{"compound": "Cd2ZnSeTe2", "space_group": "Cmc21", "system": "(010) surface, 3.8 Å film", "method": "WC", "remark": "doubtful: it includes the strain energy of another functional's geometry", "surface energy [J/m2]": 0.29}
{"compound": "(100)-oriented Ta₂Ni₃ surface", "space_group": "P4/nmm", "system": "6.3 Å slab", "method": "HSEsol", "remark": "doubtful: it includes the strain energy of another functional's geometry", "surface energy [J/m2]": 3.35}
{"compound": "(112̄0)-oriented SnHgS₂ surface", "space_group": "P3̄m1", "system": "9.1 Å slab", "method": "r2SCAN", "surface energy [J/m2]": 0.41}
{"compound": "(110)-oriented Li₂MgIn surface", "space_group": "Fm3̄m", "system": "7.0 Å slab", "method": "HSE12s+SOC", "remark": "doubtful: it includes the strain energy of another functional's geometry", "surface energy [J/m2]": 0.73}
{"compound": "wurtsalt ZnZrN2", "space_group": "P3m1", "system": "(11-20) surface, 9.8 Å film", "method": "r²SCAN+rVV10", "surface energy [J/m2]": 1.82}
{"compound": "Pd5Se4", "space_group": "P21/c", "system": "(001) surface, 10.8 Å film", "method": "PBEsol", "surface energy [J/m2]": 0.66}
{"compound": "(112̄0)-oriented ordered Mg₀.₂₅Cd₀.₅Hg₀.₂₅Te surface", "space_group": "R3m", "system": "9.2 Å slab", "method": "PBEsol", "surface energy [J/m2]": 0.26}
{"compound": "(101̄0)-oriented Ti₆SnSb₂ surface", "space_group": "P6̄2m", "system": "18.6 Å slab", "method": "LDA", "remark": "doubtful: it includes the strain energy of another functional's geometry", "surface energy [J/m2]": 1.84}
{"compound": "(101̄0)-oriented Ca₂MgIn₆ surface", "space_group": "P3̄m1", "system": "11.1 Å slab", "method": "PET-OMat-S (machine-learned potential)", "surface energy [J/m2]": 0.42}
{"compound": "(110)-oriented MgIr₄ surface", "space_group": "I4/m", "system": "17.2 Å slab", "method": "LDA", "remark": "doubtful: it includes the strain energy of another functional's geometry", "surface energy [J/m2]": 3.99}
{"compound": "KScTi2O6", "space_group": "C2/c", "system": "(001) surface, 11.7 Å film", "method": "HSE06", "surface energy [J/m2]": 0.75}
{"compound": "(100)-oriented MgTl₂SiSe₄ surface", "space_group": "I4̄2m", "system": "4.0 Å slab", "method": "AM05", "surface energy [J/m2]": 0.20}
{"compound": "(110)-oriented Ta₃Mo₄Cr surface", "space_group": "P4/mmm", "system": "11.1 Å slab", "method": "HSEsol", "remark": "doubtful: it includes the strain energy of another functional's geometry", "surface energy [J/m2]": 3.21}
{"compound": "(100)-oriented Pd₂Au₂Bi surface", "space_group": "P4/mbm", "system": "7.2 Å slab", "method": "r2SCAN", "remark": "doubtful: the cells may differ in a second way, such as a distortion that only some of them made, so their differences needn't come from the stated change", "surface energy [J/m2]": 0.81}
{"compound": "(101̄0)-oriented K₂NaBi surface", "space_group": "P6₃/mmc", "system": "14.8 Å slab", "method": "r2SCAN", "surface energy [J/m2]": 0.52}
{"compound": "(101̄1)-oriented YFe₆Si₆ surface", "space_group": "P6/mmm", "system": "11.1 Å slab", "method": "PET-OMat-S (machine-learned potential)", "surface energy [J/m2]": 1.86}
{"compound": "(010)-oriented PdNiTe surface", "space_group": "Pnma", "system": "5.6 Å slab", "method": "r²SCAN+rVV10", "surface energy [J/m2]": 1.17}
{"compound": "(001)-oriented VRh₂ surface", "space_group": "Pnma", "system": "15.3 Å slab", "method": "PBEsol", "surface energy [J/m2]": 2.54}
{"compound": "(010)-oriented WRhPt₃Ni surface", "space_group": "Cmcm", "system": "14.0 Å slab", "method": "HSE06", "remark": "doubtful: it includes the strain energy of another functional's geometry", "surface energy [J/m2]": 1.36}
{"compound": "LaBrI2", "space_group": "P21/m", "system": "(001) surface, 22.5 Å film", "method": "r2SCAN", "surface energy [J/m2]": 0.05}
{"compound": "Co3Ni2", "space_group": "R-3m", "system": "(10-11) surface, 6.3 Å film", "method": "PBEsol", "surface energy [J/m2]": 2.89}
{"compound": "(110)-oriented Y₂ScAg surface", "space_group": "P4/mmm", "system": "7.4 Å slab", "method": "HSE06", "remark": "doubtful: it includes the strain energy of another functional's geometry", "surface energy [J/m2]": 0.96}
{"compound": "(112̄0)-oriented YAgAl₄Ge₂ surface", "space_group": "R3̄m", "system": "6.3 Å slab", "method": "HSE06", "remark": "doubtful: it includes the strain energy of another functional's geometry", "surface energy [J/m2]": 1.02}
{"compound": "(010)-oriented MgCu₂SiSSe₃ surface", "space_group": "Cm", "system": "4.0 Å slab", "method": "PBEsol+D3", "remark": "doubtful: it includes the strain energy of another functional's geometry", "surface energy [J/m2]": 0.75}